At the r²SCAN level, B₄Co₂Ho₃Mn₉ in P6/mmm (remark: 4f moments left out) shows a largest site-resolved magnetic moment of 2.88 μ_B, a μ_0M_s of 1.28 T, an unsigned degree of spin polarisation at EF of 48 % and a FM stabilisation energy against the most favourable competing order of 48 meV per magnetic atom.
According to r²SCAN+U, KMgMnF6 in Cccm has a heat of formation of -3.20 eV atom⁻¹.
At the r²SCAN+rVV10 level, FeLiSSe in I2₁2₁2₁ shows a volume per atom of 20.9 Å³/atom.
At the r²SCAN level, B₆Lu₂Ru in Pbam shows a net magnetic moment μ of 0.00 Bohr magnetons per atom.
According to r²SCAN+U, F₁₁Li₃Ni₅O in P1 has a density of 4.35 g/cc and a formation energy ΔEcp relative to the most competing phases of 60 meV atom⁻¹.
At the r²SCAN level, BaHoLi₃O₄ in P2₁/m shows a volume per atom of 12.4 Å³/atom.
According to HSE, AlOsO4 in P21/c has a computed VBM–CBM gap of 1.74 eV.
According to r²SCAN, Fe₂Sc₃ in P4₁32 has a heat of formation of 0.08 eV atom⁻¹.